{"formula": "Hg3MnO2F6", "sg": "P-3m1", "xc": "r2SCAN+U+rVV10", "nearest-neighbour Mn–F distance [Å]": 1.81, "nearest-neighbour Hg–O distance [Å]": 2.05}
{"formula": "Ba2Pd6GaSn", "sg": "C2/m", "xc": "r²SCAN", "mean imaginary part of the interband dielectric function from 800 to 2500 nm": 24}
{"formula": "Rb2LiVBr6", "sg": "C2/m, No. 12", "xc": "r2SCAN+U+rVV10 shifted to the HSE06 gap", "long-wavelength refractive index": 1.85, "high-frequency dielectric constant": 3.42, "n(589 nm)": 1.91, "Δn (long-wavelength limit)": 0.022, "birefringence Δn at 589 nm": 0.034, "Abbe number": 14}
{"formula": "MnSbF2", "sg": "R-3m, No. 166", "xc": "r2SCAN+U+rVV10", "occupation n_2p per F atom": 5.7, "occupied F 2p band center relative to the Fermi level [eV]": -7.06}
{"formula": "Li2Ag2Au2InAl", "sg": "P-4m2, No. 115", "xc": "r²SCAN", "perceptual lightness L*": 83, "a* value": 14, "CIELAB b*": 7, "CIELAB chroma C*": 15}
{"formula": "CaMg3Al8", "sg": "P3m1", "xc": "r²SCAN", "D(EF) [per eV per atom]": 0.38}
{"formula": "Sc4InAl", "sg": "P-6m2, No. 187", "xc": "r²SCAN", "slope of ln(magnetic moment) vs. ln(volume)": 0.32, "B [GPa]": 72.0}
{"formula": "NaCrF4", "sg": "P21/c, No. 14", "xc": "r2SCAN+U", "mean Cr spin magnetic moment including the spin polarization it induces [μ_B]": 3}
{"formula": "Ag2GaBS4", "sg": "I-4, No. 82", "xc": "r²SCAN", "second-order elastic constant C11 [GPa]": 112, "second-order elastic constant C12 [GPa]": 68.5, "second-order elastic constant C13 [GPa]": 68.7, "second-order elastic constant C33 [GPa]": 93.2, "second-order elastic constant C44 [GPa]": 19.4, "second-order elastic constant C66 [GPa]": 36.2}
{"formula": "YFe2Si3", "sg": "Cmcm, No. 63", "xc": "r²SCAN", "D(EF) [per eV per atom]": 0.48}
{"formula": "CsAg2TaS4", "sg": "Ama2, No. 40", "xc": "r2SCAN+rVV10", "average Bader charge of Cs [e]": 0.86, "average Bader charge of Ag [e]": 0.36, "average Bader charge of Ta [e]": 1.98, "average Bader charge of S [e]": -0.89}
{"formula": "Y2PdSn6", "sg": "Cmmm, No. 65", "xc": "r²SCAN", "average Bader charge of Y [e]": 1.56, "average Bader charge of Pd [e]": -0.85, "average Bader charge of Sn [e]": -0.38}